crystal, space group, case, theory, remark, top zone-centre optical mode [cm^-1]
intermetallic Li₂AuGa, "F-43m, No. 216", at a pressure of 5 GPa, PET-OMAD-S (machine-learned potential), without LO-TO splitting, 433